Neutral oxygen at an interstitial site in Cs3RbBr4 in I4/mmm (32-atom cell, from the pure elements) was studied in TM (remark: doubtful: it includes the strain energy of another functional's geometry), where its ΔEf equals 0.9 eV.
A neutral gallium-on-arsenic antisite (next to 2 Ga and 2 In) in InGa2AlAs4 in Amm2 (64-atom cell, from the pure elements) was studied in SevenNet-l3i5 (machine-learned potential), where its ΔEf equals 1.3 eV.
Within HSE06 hybrid DFT, a neutral silicon vacancy defect (site 1 of 4) in SiSn in P3m1 (32-atom cell, Sn-rich) (remark: doubtful: it includes the strain energy of another functional's geometry) is found to have a ΔEf of 2.2 eV.
Within DFT-LDA, a neutral selenium vacancy defect (site 1 of 5) in In7GaTe3Se5 in P3m1 (48-atom cell, from the pure elements) (remark: doubtful: it includes the strain energy of another functional's geometry) is found to have a ΔEf of 2.6 eV.
Within r2SCAN meta-GGA, a neutral gold vacancy defect in Ba2AuO2Cl in R-3m (42-atom cell, from the pure elements) is found to have a ΔEf of 2.2 eV.
Within r2SCAN+rVV10, a neutral Sn vacancy (next to 4 C) in Sn3Si3C4Ge2 in Cm (36-atom cell, from the pure elements) (remark: doubtful: it includes the strain energy of another functional's geometry) is found to have a ΔEf of 2.7 eV.
Within DFT (PBEsol), a neutral nitrogen vacancy defect (site 2 of 3) in Hf5TiN5 in C2/m (33-atom cell, from the pure elements) is found to have a ΔEf of 3.5 eV.
Within r2SCAN meta-GGA, a neutral iron-on-lithium antisite (site 4 of 4) in Li4NbFe3O12 in P2 (40-atom cell, from the pure elements) (remark: not the ground state) is found to have a ΔEf of -0.5 eV.
A neutral nickel vacancy defect in ScIrNiIn in F-43m (32-atom cell, from the pure elements) was studied in MACE-MPA-0 (machine-learned potential), where its ΔEf equals 0.3 eV.
A neutral Cu interstitial in Cd7HgS7Se in R3m (48-atom cell, from the pure elements) was studied in DFT-LDA (remark: doubtful: it includes the strain energy of another functional's geometry), where its ΔEf equals 1.2 eV.
Within BEEF-vdW, a neutral tantalum vacancy defect in Ta2Nb3Ru5 in P2/m (30-atom cell, from the pure elements) (remark: doubtful: it includes the strain energy of another functional's geometry) is found to have a ΔEf of 2.8 eV.
A neutral thallium-on-yttrium antisite in YScTl2Te4 in P2/m (32-atom cell, from the pure elements) was studied in r2SCAN meta-GGA, where its ΔEf equals 4.6 eV.
Within r2SCAN meta-GGA, a neutral aluminum-on-copper antisite (site 3 of 3) in Ca2Cu4AlGe3 in P-4m2 (30-atom cell, from the pure elements) is found to have a ΔEf of 0.2 eV.
A neutral Pt vacancy (next to 3 Ag and 9 Pt) in Pt3Ag in P-6m2 (36-atom cell, Pt-rich) was studied in HSE06 hybrid DFT (remark: doubtful: it includes the strain energy of another functional's geometry), where its ΔEf equals 1.6 eV.
A neutral aluminum self-interstitial in Sc2AgAl2 in P4/mbm (30-atom cell, from the pure elements) was studied in DFT (PBEsol), where its ΔEf equals -0.4 eV.
Within DFT-LDA, a neutral sulfur vacancy defect (site 1 of 2) in TiMo3S2Te6 in P3m1 (36-atom cell, from the pure elements) (remark: doubtful: it includes the strain energy of another functional's geometry) is found to have a ΔEf of 3.0 eV.
Within SOGGA, a neutral platinum vacancy defect (7-fold site) in La3Pt7Ag2 in C2/m (36-atom cell, from the pure elements) (remark: doubtful: it includes the strain energy of another functional's geometry) is found to have a ΔEf of 2.4 eV.
Neutral nitrogen at an interstitial site in Pd9Au2Zn in P4/mmm (24-atom cell, from the pure elements) was studied in OFR2 (remark: doubtful: it includes the strain energy of another functional's geometry), where its ΔEf equals 0.9 eV.
A neutral gallium-on-aluminum antisite (next to 3 P and 1 Sb) in Ga4Al2P3Sb3 in P3m1 (36-atom cell, from the pure elements) was studied in DFT (PBEsol), where its ΔEf equals 0.3 eV.
Within AM05, neutral lithium at an interstitial site in LaOH in R-3m (24-atom cell, from the pure elements) (remark: doubtful: it includes the strain energy of another functional's geometry) is found to have a ΔEf of 0.7 eV.
A neutral aluminum vacancy defect (site 3 of 3) in AgAl5 in P4/mmm (24-atom cell, Al-rich) was studied in HSE06 hybrid DFT (remark: doubtful: it includes the strain energy of another functional's geometry), where its ΔEf equals 0.6 eV.
A neutral gold vacancy defect (next to 1 Au and 2 Ge) in Ba2Au3Ge in Pmm2 (24-atom cell, from the pure elements) was studied in HSE06 hybrid DFT (remark: doubtful: it includes the strain energy of another functional's geometry), where its ΔEf equals 1.3 eV.
Within rVV10, a neutral germanium-on-tellurium antisite (site 1 of 5) in Ge3Sb2SeTe5 in Cm (33-atom cell, from the pure elements) is found to have a ΔEf of 0.9 eV.
Within DFT-LDA, a neutral O vacancy in HCoO2 in R-3m (64-atom cell, from the pure elements) (remark: doubtful: it includes the strain energy of another functional's geometry) is found to have a ΔEf of 4.0 eV.
A neutral vanadium vacancy defect in V2PdCu in P4/mmm (32-atom cell, from the pure elements) was studied in HSE06 hybrid DFT (remark: doubtful: it includes the strain energy of another functional's geometry), where its ΔEf equals 1.8 eV.
A neutral selenium vacancy defect (next to 1 Hg and 3 Zn) in CdHgZn2Se4 in P1 (32-atom cell, from the pure elements) was studied in rMS-RPBEl (remark: doubtful: it includes the strain energy of another functional's geometry), where its ΔEf equals 1.6 eV.
Within r2SCAN meta-GGA, a neutral titanium vacancy defect (site 3 of 3) in Zr2Ti3CrN6 in Amm2 (24-atom cell, from the pure elements) (remark: doubtful: it includes the strain energy of another functional's geometry) is found to have a ΔEf of 2.9 eV.
Within DFT (PBEsol), a neutral germanium vacancy defect (site 2 of 4) in La2RhPdGe4 in Pm (32-atom cell, from the pure elements) is found to have a ΔEf of 2.2 eV.
A neutral oxygen self-interstitial in VTiTaO6 in P42nm (36-atom cell, from the pure elements) was studied in DFT (PBEsol), where its ΔEf equals 0.2 eV.
A neutral indium vacancy defect (site 4 of 4) in In4Se3S in R3m (32-atom cell, from the pure elements) was studied in DFT-LDA (remark: doubtful: it includes the strain energy of another functional's geometry), where its ΔEf equals 2.6 eV.
Within r2SCAN+D3(BJ)-ATM+SOC, a neutral Ta interstitial in TiTa2VC3 in R3m (28-atom cell, from the pure elements) (remark: doubtful: it includes the strain energy of another functional's geometry) is found to have a ΔEf of 5.1 eV.
Within r2SCAN meta-GGA, a neutral Cu vacancy in CuZn2Al in I4/mmm (36-atom cell, from the pure elements) is found to have a ΔEf of 0.4 eV.